DFT results

r2SCAN predicts that La3Co2Ga3 (C2/m) has a volume per atom of 21.9 A^3/atom.
AM05 predicts that the (110) surface of Ni2MnIn (Fm-3m) (6.3 Å film) has a net magnetization of 1.07 μB/atom.